Simulation summary

rev-vdW-DF2 gives the reaction Ni(CH2CHCH2)2* → Ni(CH2CHCH2)* + CH2CHCH2* on Al/Ni-terminated NiAl(110) precovered with 5.3 C2H5 per nm² (0.94 nm² cell) (remark: this method missed its lab check on clean surfaces' barriers; the layer has a lower arrangement that the search missed; the layer rearranges into a higher form than its reference, and a lower one may exist; it binds differently on the clean surface) a transition-state destabilization relative to the clean surface, both energies referenced to the gas (positive = less stable) of 2.06 eV.
LDA gives Pca2₁ Hf₀.₂₅Zr₀.₇₅O₂ with 12.5% Sc on cation sites, compensated by vacancies on 3.12% of O sites (unstressed, one Zr₂₁Hf₇Sc₄O₆₂ special quasi-random structure, single-domain, long axis labelled 1, positive 3 along the polarization relative to the fluorite parent phase) (remark: not checked against measurements; the polar phase is strongly distorted; functionals disagree widely) a piezoelectric stress coefficient e33 of 0.01 C/m2.
optB86b-vdW on r²SCAN geometries gives dissolved Pd in Mo3Si (space group Pm-3n) (rich limits set by the pure elements or spontaneous vacancies, ignoring other compounds) (remark: not checked against measurements) a Mo-rich equilibrium activation enthalpy of interstitial diffusion, with its most stable site as the zero of energy of 6.87 eV and a Si-rich equilibrium activation enthalpy of interstitial diffusion, with its most stable site as the zero of energy of 6.03 eV.
r²SCAN on HSE06 geometries gives Pt on Si's site next to interstitial Li in diamond cubic Si (space group Fd-3m) (charge 0, spin 1/2, about C1 symmetry, nucleus: Si with 1 Pt at 2.35 Å, 3 Si at 2.35 to 2.39 Å and 1 Li at 2.66 Å, 2.35 Å from the atom with the most spin) (remark: the ground state is unsure; the isotropic part lacks core polarization) a ²⁹Si isotropic hf coupling (Axx + Ayy + Azz)/3 of -69.1 MHz and a ²⁹Si anisotropic HFCC A_aniso (A∥ = A_iso + 2A_aniso) of -14.7 MHz.
r²SCAN gives hydrogen interstitial at the In-core Lomer edge dislocation in InP (space group F4̄3m) (Burgers vector 1/2⟨110⟩, line along ⟨110⟩, glide plane (001), core structure: 5/7 ring, one defect per 16.7 Å of line) (remark: the crystal between the cell's cores is strongly sheared) a nearest-neighbour distance of H in the bulk, charge state +1 of 1.42 Å and a Löwdin charge of H in the bulk, charge state +1 of -0.02 e.
HSE06 on r²SCAN geometries gives an H on metal at an O vacancy holding two H (charge 0) in low-density a-InGaZnO₄ model with ρ = 4.75 g·cm⁻³ (remark: such values missed their lab check, which had only other elements; a learned potential made the glass; some sites include a lasting rearrangement of the glass) a magnitude of the ²H NQCC C_Q, 20-site average of 0.063 MHz, a smallest absolute ²H quadrupole coupling constant C_Q among 20 sites of 0.031 MHz, a largest ²H NMR quadrupolar coupling magnitude C_Q in a set of 20 sites of 0.097 MHz, a standard deviation (1σ) of the magnitude of the ²H quadrupolar coupling constant C_Q over 20 sites of 0.018 MHz, an average absolute quadrupolar coupling constant C_Q of H-2, 5 sites bonded to 1 Ga and 1 Zn of 0.076 MHz and a size of the quadrupole coupling C_Q of ²H, mean over the 3 sites where it's bonded to 2 In of 0.053 MHz.
HSE06 predicts that the silicon-nitrogen pair (Si_Ga–Nᵢ) in α-GaN (charge +1, spin 1/2, about Cs symmetry, nucleus: Si with 4 N at 1.69 to 1.78 Å, part of the defect, 2.61 Å from the atom with the most spin) (remark: the isotropic part lacks core polarization) has a ²⁹Si HFC Axx (principal value of smallest magnitude) of -94.2 MHz, an intermediate-magnitude principal value of the ²⁹Si hyperfine tensor of -94.4 MHz and a silicon-29 hyperfine interaction along the principal axis of strongest coupling of -120 MHz.
r²SCAN+rVV10 predicts that the reaction Zr-O + NH3 → Zr-NH2 + H-O of one molecule with one Zr-O bond in a-ZrSiO₄ (at one 1.93 Å bond picked for a low transition state and for a low product, with the attacked Zr bonded to 7 O, and the leaving O to 2 Zr at an angle of 116° to the bond, in the product) (remark: a learned potential made the glass; other bonds change too; the attacked bond doesn't fully break) has a net Bader charge of the zirconium atom under attack of 2.64 e, a Bader charge on the leaving O atom of -1.31 e, a Bader charge on the N atom of the molecule of -1.38 e and a Bader charge on the transferred H atom of 0.68 e.